* hydroxylated rutile SnO2(110) at terminal and bridging OH coverages of 4.7 and 4.7 per nm², reaction O-H* + GaCl3 → O-GaCl2* + HCl (first ligand exchange), 1.29 nm² surface cell: HSE06-D3(BJ)//r2SCAN+rVV10 (remark: r2SCAN+rVV10 missed its lab check on barriers; a lower path may exist; other bonds change too; sensitive to the slab's thickness) forward reaction barrier from the adsorbed state 1.25 eV, energetic span δE, max(Ej − Ei) with state j after state i, desorption included 1.46 eV
* clean (110) surface of tungsten, Ni atom (in C3NiO3; bonded to 3 C, and to 3 W of the surface) of the adsorbed product of the step Ni(CO)4 → Ni(CO)3* + CO*, 0.88 nm⁻² coverage: r2SCAN on r2SCAN+rVV10 geometries (remark: the product may have lower forms) ground-state partial charge on Ni from Bader analysis 0.25 e, atoms-in-molecules (AIM) charge on Ni with the core vacancy present and its charge counted 0.38 e, ΔN_Bader of the adsorbate (core-hole state minus ground state, overestimates charge transfer) 0.86
* transition state of the gas-phase addition Mo((CH3)3CN)2Cl2 + H2 → MoH((CH3)3CNH)((CH3)3CN)Cl2, singlet pathway: ωB97X-D3(BJ) breaking H–H bond length 1.15 Å, Mayer bond order for the hydrogen–hydrogen bond being cleaved 0.32, bond-forming Mo···H distance 1.78 Å, BO_Mayer(Mo–H) of the forming bond 0.66, bond-forming H···N distance 1.33 Å, BO_Mayer(H–N) of the forming bond 0.35
* Si(110) surface with each topmost Si atom bonded to one H atom, etch step (*Si)(*SiH)2Si(OCH3) + H2O(g) → (*Si)(*SiH)Si(OCH3)(OH) + *SiH2 (H2O breaking the Si-Si chain bond), 1.25 nm² surface cell: transition-state theory on HSE06-D3(BJ)//r2SCAN+rVV10 (remark: r2SCAN+rVV10 missed its lab check on barriers) log10 of the elementary-step rate per free surface site in s⁻¹ from the gas at p = 1 Torr and T = 25 °C -31.1, log10 of the elementary-step rate per free surface site in s⁻¹ from the gas at p = 1 Torr and T = 250 °C -16.8, log10 of the elementary-step rate per free surface site in s⁻¹ from the gas at p = 1 Torr and T = 600 °C -9.0, log10 of the rate constant in s⁻¹ for reaction from the adsorbed state at 25 °C -24.3
* V_O in low-density a-InGaZnO4 (5.53 g/cm³), 168-atom supercell, sample 4: HISS + transition-state theory with r2SCAN prefactors (remark: a learned potential made the glass; not checked against measurements; corrected for the glass's own relaxation) lg(D / cm² s⁻¹) at 100 °C, Fermi level at EC, with trapping at charge 0 -30.9
* a-HfO2 on monolayer WSe2, added Cl atom (bonded to 1 Hf at 2.38 Å; 1.2 Å into the amorphous HfO2 from the interface) at an O dangling bond (backed by one Hf) with Cl in place of the O (charge 0; 1.2 Å into the amorphous HfO2 from the interface) in a stack: HSE06 ΔSCF on HSE06+D3(BJ) geometries (remark: atoms' shifts narrowly missed their lab check; one small model of the interface) Cl 2p3/2 BE with respect to the VBM of monolayer WSe2 (calibrated to one measured peak) 197.08 eV
* RhAl (#221), random distribution of Cl on the Rh sublattice, concentration 24% on the rhodium sublattice, 11.8 per 100 sites overall: r2SCAN on PBEsol geometries (remark: the lattice partly rebuilt itself on relaxing; a cell changed shape, which a film might not allow; not fully relaxed) density of states at the Fermi level 0.24 states/(eV atom)
* amorphous In-Ga-Zn-O (In:Ga:Zn = 2:3:1), O atom (neighbours Ga at 1.86 Å (which has 4 O), Zn at 1.88 Å (4 O), In at 2.10 Å (6 O)), defect-free quenched configuration #8, spectral broadening 1 eV, measured ZnO peak used as the energy calibration standard: r2SCAN with a full core hole (remark: not checked against measurements; a learned potential made the glass) oxygen K-edge photoabsorption cross section at peak 1 of 2 1.10 Mb, cross section at the 2nd of 2 maxima in the O K-edge NEXAFS 0.70 Mb
* AlN, Sc_Al-Ge_Al pair, charge 0, spin 1/2, about C1 symmetry, nucleus: Sc with 4 N at 2.05 to 2.10 Å, part of the defect, 2.86 Å from the atom with the most spin: DD-PBE0 on HSE06 geometries (remark: this charge is never the stable one) integrated spin magnetization in the atom's Voronoi volume 0.203 electrons
* chlorine-passivated germanium (111) surface, reaction BH3(g) + Cl* → BH2* + HCl(g) (exchange with a surface group; the two bonds swap partners) at a surface Ge atom, 1.25 nm² surface cell: rev-vdW-DF2//r2SCAN+rVV10 (remark: not checked against measurements) forward reaction barrier from the adsorbed state 1.70 eV, energy of the transition state above the separated reactants 1.48 eV, reverse activation energy from the adsorbed products 1.45 eV, energetic span δE, max(Ej − Ei) with state j after state i, desorption included 1.70 eV
* diamond (Fd-3m) with N on 3.12% of the C sites (5.5×10²¹ cm⁻³), periodic array of neutral dopants, at the undoped r2SCAN lattice, site symmetry 3m, no spin-orbit coupling: HSE06 on r2SCAN geometries (remark: not checked against measurements) CBM energy of the doped crystal relative to the pristine CBM, after alignment at the host cores -0.223 eV, band-unfolding weight of the CBM state 62 %, CBM weight on N 10 %, CB edge exchange splitting (minority spin minus majority spin) -0.640 eV
* Al-for-Si substitution at the commensurate interface of tetragonal MoSi2(110) with two-layer graphene, one solute atom per 0.71 nm², matched at 4:13 surface cells, rotated by 13.9°, graphene strained by 2.1% and 1.8%: RPBE+D4 (remark: the same calculation in r2SCAN missed its lab check; an idealized interface, with no sites tried inside the graphene) Rice-Wang ΔW_sep per solute, solute retained on the cleaved MoSi2 surface (< 0 embrittling) 0.06 eV
* gas-phase dissociative ionization e⁻ + CoCp(PF3) → CoCp + PF3⁺ + 2 e⁻: ωB97M-V//ωB97X-D3(BJ) (remark: not checked against measurements) 0 K thermochemical threshold energy 13.07 eV
* cubic Y2O3 (Ia-3), Fe on Y's site, on the Y site with 6 O neighbours at a mean 2.28 Å, net spin 5 μB at charge 0 and 4 μB at charge -1: HISS (remark: the host also self-traps holes; such barriers missed their lab check, and real ones can be far lower) classical barrier to hole trapping by the defect in charge state -1, from configuration-coordinate curves 0.97 eV, Marcus barrier for valence-band hole capture by the -1 charge state 0.91 eV
* aniline adsorbed on hydroxylated tetragonal SrTiO3(001), SrO-ended, with 3.3 OH that bridge two Sr and 3.3 lattice OH per nm², coverage 0.83 × 10¹⁴ cm⁻², molecular state: r2SCAN+rVV10 (remark: the real surface's reconstruction is left out; the surface is metastable, as it has a lower form; a bond of the surface opens) d_min(N_ads-Sr_surf) 2.85 Å, shortest H···O hydrogen-bond distance (adsorbate N-H donor) 1.98 Å, largest change in nitrogen-hydrogen bond length on adsorption 0.021 Å, largest change in carbon-nitrogen bond length on adsorption 0.014 Å
* gaseous Ru(CO)4(py), name: tetracarbonyl(pyridine)ruthenium: ωB97M-V//ωB97X-D3(BJ) Ru 4d character of the orbital vacated on vertical ionization 49 %, C 2p character of the orbital vacated on vertical ionization 21 %, O 2p character of the orbital vacated on vertical ionization 14 %, C 2s character of the orbital vacated on vertical ionization 10 %, ionized-orbital character not attributable to occupied free-atom shells (vertical ionization) 5 %, r_rms (ionized orbital, vertical ionization) 1.8 Å
* O incorporated interstitially just under the mixed Ni–Si termination of NiSi(010), cell convention b < a < c, O, 1.7 nm⁻², most stable site with depth d ≤ 2.15 Å: rev-vdW-DF2 height of the oxygen atom over the uppermost atoms of the pristine surface -1.73 Å, nearest O–Si separation 1.78 Å, nearest O–Ni separation 2.13 Å, QTAIM charge of O -1.65 e
* surface reaction Mo(NH2)(PF3)3(ads) → Mo(NH2)(PF3)2(ads) + PF3(ads) on Mo/N-terminated β-Mo2N(001): optB88-vdW//rev-vdW-DF2 (remark: the same calculation in rev-vdW-DF2 missed its lab check; further bonds break past the saddle) forward barrier Ea,fwd, referenced to the adsorbed reactant 0.94 eV
* the reaction Ru(dmbd)(CO)3* → Ru(CO)3* + dmbd* on Al-terminated RuAl(100) precovered with 22.3 Ru per nm², 1.61 nm² cell, dmbd: 2,3-dimethylbutadiene: harmonic transition-state theory on RPBE//rev-vdW-DF2 (remark: an adsorbed state may be short-lived; it may split as it lands; the surface itself rearranges; may include the slab's own magnetism; the layer rearranges into a higher form than its reference, and a lower one may exist; the search may have missed a lower arrangement of the layer; no saddle was found on the path; may be too fast, as any rise to the separated fragments isn't counted) 200 °C forward rate constant, log10(k/s⁻¹) 7.6, 300 °C forward rate constant, log10(k/s⁻¹) 8.6, 400 °C forward rate constant, log10(k/s⁻¹) 9.4
* Si dangling bond (backed by three Si) with N in place of the Si near the interface of SiO2 on Si0.75Ge0.25(001) strained to Si, 0.8 angstroms inside the Si0.75Ge0.25 from interface 2: TASK (remark: one site in one model; shallow levels aren't counted) lowest-energy charge state over the entire Si0.75Ge0.25 bandgap 0.00 e
* InSe monolayer supported on a polar α-In2Se3-like Al2Te3 monolayer, 1×1 stacked on 1×1, lattice mismatch accommodated by straining the polar layer, when its dipole moment, initially directed away from InSe, is reversed: rev-vdW-DF2 (remark: not checked against measurements; rough, as the gap is nearly or fully closed; sensitive to the choice of valence shells) change in areal energy density 0.44 meV/Å²
* monoclinic HfO2(001) between TiN(111) electrodes, interstitial O (0.9 Å outside the electrode's outer plane; nearest its centre are O at 0.0 Å, Hf at 2.0 Å and Ti at 2.0 Å) in a stack: PBEsol on r2SCAN geometries (remark: atoms' shifts narrowly missed their lab check; one small model of the interface) initial-state contribution to the defect-induced Hf 4f binding-energy shift of an atom 2.0 Å from the defect's center -0.21 eV, initial-state ΔBE(Ti 2p) due to the defect (single atom, lower ΔBE of 2 site types 2.0 Å from defect center) 0.23 eV, defect-induced chemical shift of the titanium 2p binding energy (initial state, one atom, higher-valued of 2 environments at 2.0 Å from the defect centre) 0.44 eV, initial-state contribution to the defect-induced Ti 2p binding-energy shift of an atom 2.1 Å from the defect's center 0.33 eV, initial-state contribution to the defect-induced O 1s binding-energy shift of an atom 2.5 Å from the defect's center -0.19 eV, defect-induced initial-state N 1s binding-energy shift averaged over 2 atoms 2.7 Å from the defect center -0.02 eV
* zircon-type HfSiO4, V_Hf-Si_Hf pair, charge 0, spin 1, about C1 symmetry, nucleus: O with 1 Si at 1.62 Å and 2 Hf at 2.12 to 2.34 Å, 5.22 Å from the atom with the most spin: r2SCAN on HSE06 geometries ¹⁷O quadrupolar coupling constant CQ 3.12 MHz, integrated spin magnetization in the atom's Voronoi volume 0.036 electrons
* Al(N(CH3)2)2(iPr-amd) adsorbed on Al-terminated NiAl(100), iPr-amd: N,N'-diisopropylacetamidinate: rev-vdW-DF2 ΔZPVE on adsorption 0.02 eV, work function shift on adsorption at 1 adsorbate per 1.49 nm² -0.77 eV, highest unscaled harmonic adsorbate frequency ω_max 3099 cm⁻¹